DFT results

interstitial H at the Σ7 (321)[-111] symmetric tilt grain boundary in CsCl-type NiAl, one solute atom per 0.92 nm² | r²SCAN (remark: not checked against measurements) | segregation energy from an interstitial site in bulk NiAl (negative if bound) (most stable site): -0.54 eV